## a-InGaZnO (In:Ga:Zn = 1:1:2), Ga atom (bonded to 5 O; to 4 O without the defect; 2.54 Å from the defect) at interstitial H (charge -1; as a hydroxyl; nearest metals Zn at 2.5 Å, Ga at 2.5 Å, Zn at 2.6 Å, Ga at 2.7 Å and Zn at 2.8 Å)
LAK on r²SCAN geometries results
remark: such values missed their lab check; a learned potential made the glass; metals trap two of the electrons, and in HSE06 such forms are almost never as stable as charge +1; includes a lasting rearrangement of the glass
NQCC C_Q for Ga-71: 9.2 MHz

## a shorted capacitor of polar (Pca21) Hf0.5Zr0.5O2 (001) between RuAl(110) electrodes, 8 cation planes thick, ordered alloy, CsCl-type RuAl strained to fit the film, abrupt single-domain model, polarization counted from cubic fluorite, with 1/2 O added for each outermost cation at its top interface, polarized toward the top interface
TASK on r²SCAN+rVV10 geometries results
remark: the same calculation in HSE06 missed its lab check
n-type SBH (polarization away from the interface): 1.94 eV
electron barrier Φe at the interface with positive bound polarization charge: 1.96 eV
hole SBH at the interface on the tail side of the polarization vector: 3.39 eV
EF − EV at the interface that the polarisation points towards: 3.38 eV

## bilayer of GaSe-type Ga2SSe (Se-Ga-Ga-S from the bottom) on HfS2 in AbC BccB stacking, site letters run upward, cations lowercase and anions uppercase, layers constrained to equal in-plane lattice constants
HSE06 on r²SCAN+rVV10 geometries results
remark: not checked against measurements
valence band edge Ev relative to the upper vacuum level (at fractional position 0.21 along the line from Γ to K): -6.607 eV
VBM weight on layer 1 from the bottom: 9 %
VBM weight on layer 2 from the bottom: 91 %
CB edge position (M point) vs. top vacuum level: -5.120 eV
projected weight of the lowest-energy conduction band state on layer 1 from the bottom: 100 %
projected weight of the lowest-energy conduction band state on layer 2 from the bottom: 0.00 %

## rock-salt-structured MgO with 4 B-for-Mg substitutions and 2 Mg vacancies among 16 formula units, most stable configuration found, cell and ions fully relaxed, Cm symmetry
PBEsol results
remark: not checked against measurements; the rock-salt cell is partly reconstructed
frequency of the lowest optical mode at Γ in the 30-atom cell without LO-TO splitting: 149 cm⁻¹
maximum optical phonon frequency at Γ (30-atom cell, LO–TO splitting neglected): 1358 cm⁻¹

## clean Rh(100) surface after uptake of 3.5 F atoms/nm², reaction 1/2 F2(g) → F(surface), 1.15 nm² surface cell
r²SCAN+rVV10 results
remark: this method missed its lab check; its electronic state is in doubt
average reaction energy from zero to this coverage: -3.14 eV
average ΔE of reaction over the coverage range from 0.9 per nm² to the present coverage: -3.15 eV

## amorphous oxide of Ga and Zn in the atomic ratio 2:1, Ga atom (bonded to 4 O; 3.96 Å from the defect) at interstitial H (charge -1; as H on metal; nearest metals Ga at 1.6 Å, Zn at 1.9 Å, Ga at 3.0 Å, Ga at 3.3 Å and Ga at 3.6 Å)
r²SCAN results
remark: such values missed their lab check; a learned potential made the glass; usually not the lowest form at this charge; includes a lasting rearrangement of the glass
NQCC C_Q for Ga-71: 11.7 MHz
electric-field-gradient (EFG) asymmetry η: 0.63

## unpassivated tetragonal W2N(001) slab with the β-Mo2N structure, ordered monolayer of the thiol C18H38S (R-SH → RS* + ½ H2, R = octadecyl), surface density 3.64 molecules per nm², 2 in each cell
rev-vdW-DF2 results
total number of gauche linkages in the tails: 0 per cell
mean count of surface attachment bonds: 2 per molecule
mean S_ads–W_surf bond length: 2.54 Å

## elementary step Si2H6* → SiH3SiH2* + H* on the Si termination of Mo3Si(110) at 17.7 nm⁻² F precoverage, surface cell area 1.35 nm²
harmonic transition-state theory on optB88-vdW//rev-vdW-DF2 results
remark: the same calculation in rev-vdW-DF2 missed its lab check on clean surfaces' barriers; the surface itself rearranges; the layer rearranges into a higher form than its reference, and a lower one may exist
log10 of the unblocked reaction probability per gas-surface encounter at 300 °C (no blocking by the layer): -22.8